Calculated properties

Formula & Symmetry & Method & Result \\
\hline
Ti$_{6}$TaFe$_{5}$ & #71 & DFT (r2SCAN) & local magnetic moment on Ta 0.45 μ_B \\
ordered NiGe$_{0.5}$Si$_{0.5}$ & #31 & DFT (r2SCAN) & intraband plasma frequency 5.27 eV; v$_{F}$,rms 7.13 ×10⁵ m/s; λ × ρ$_{0}$ 13.1 ×10⁻¹⁶ Ω m²; lowest Drude plasma frequency 4.94 eV; largest principal plasma frequency 5.43 eV; resistivity–mean free path product along the best axis 11.4 ×10⁻¹⁶ Ω m² \\